DFT results

r2SCAN+rVV10 run on anatase TiO2(001) hydroxylated to 4.7 terminal OH groups/nm², surface Ti atom (bonded to 4 O, and to O of the adsorbate; 1.6 Å below the adsorbate-free surface's top heavy atom) beside the adsorbed product of the step OH* + HCOOH → O2CH* + H2O, coverage = 0.78/nm2 (remark: the real surface's full reconstruction is left out; the product may have lower forms) finished: d_min(Ti–O) = 1.68 Å, longest Ti–O bond = 2.01 Å, d(Ti–O_ads) = 2.05 Å